## first intermediate in the aqueous oxidation of the In-P bond of InCl2(H2O)-PH2 (a cluster model of InP) by H2O2, 3 further explicit waters, etchant at 1 mol/L, multistep oxidation; at this point: with the bond whole and no new group other than water on the metal
ωB97M-V/SMD//B3LYP-D4 results
Wiberg bond index (WBI) for the In-P bond to the departing group: 0.47
IAO partial charge of the central In: 1.22 e
IAO charge on the leaving P: 0.21 e

## first intermediate in the cleavage of the In–P bond of the InP cluster model InCl2(H2O)-PH2 by H3PO4 in aqueous solution, 3 further explicit waters, etchant at 1 mol/L, a path on which the metal first binds the new group; at this point: with the bond whole and a new group other than water on the metal
ωB97M-V/SMD//B3LYP-D4 results
Wiberg bond index (WBI) for the In-P bond to the departing group: 0.92
IAO partial charge of the central In: 1.06 e
IAO charge on the leaving P: -0.23 e

## the second transition state in the aqueous cleavage of the In-P bond of In(OH)2(H2O)-PH2 (a cluster model of InP) by HCl, 3 further explicit waters, etchant at 1 mol/L, its parts already together, a path on which the metal first binds the new group; at this point: H transfer
ωB97M-V/SMD//B3LYP-D4 results
Wiberg bond index (WBI) for the In-P bond to the departing group: 0.71
IAO partial charge of the central In: 1.31 e
IAO charge on the leaving P: -0.02 e

## the second transition state in the aqueous cleavage of the In-P bond of In(OH)2(H2O)-PH2 (a cluster model of InP) by water, 1 further explicit water, in pure water, hydrolysis; at this point: In-P breaks
ωB97M-V/SMD//B3LYP-D4 results
Wiberg bond index (WBI) for the In-P bond to the departing group: 0.09
IAO partial charge of the central In: 1.61 e
IAO charge on the leaving P: 0.07 e

## first transition state in the aqueous cleavage of the In-P bond of InCl2(H2O)-PH2 (a cluster model of InP) by acid hydrolysis with H3O⁺, 3 further explicit waters, etchant at 1 mol/L, hydrolysis; at this point: H transfer
ωB97M-V/SMD//B3LYP-D4 results
Wiberg bond index (WBI) for the In-P bond to the departing group: 0.75
IAO partial charge of the central In: 1.18 e
IAO charge on the leaving P: 0.01 e

## the first intermediate in the aqueous cleavage of the In-P bond of In(OH)2(H2O)-PH2 (a cluster model of InP) by HF, no further explicit waters, etchant at 1 mol/L, a path on which the metal first binds the new group; at this point: with the bond whole and no new group other than water on the metal
ωB97M-V/SMD//B3LYP-D4 results
Wiberg bond index (WBI) for the In-P bond to the departing group: 0.56
IAO partial charge of the central In: 1.53 e
IAO charge on the leaving P: 0.23 e

## the second intermediate in the aqueous cleavage of the In-P bond of InCl2(H2O)-PH2 (a cluster model of InP) by HBr, 3 further explicit waters, etchant at 1 mol/L, its parts already together, a path on which the metal first binds the new group; at this point: with the bond whole and a new group other than water on the metal
ωB97M-V/SMD//B3LYP-D4 results
Wiberg bond index (WBI) for the In-P bond to the departing group: 0.46
IAO partial charge of the central In: 1.06 e
IAO charge on the leaving P: 0.21 e
WBI of the newly formed In–Br bond: 0.66

## third intermediate in the aqueous oxidation of the In-P bond of In(OH)2(H2O)-PH2 (a cluster model of InP) by H2O2, 3 further explicit waters, etchant at 1 mol/L, multistep oxidation; at this point: with the bond whole and a new group other than water on the metal after the oxidant has split
ωB97M-V/SMD//B3LYP-D4 results
Wiberg bond index (WBI) for the In-P bond to the departing group: 0.68
IAO partial charge of the central In: 1.37 e
IAO charge on the leaving P: 0.84 e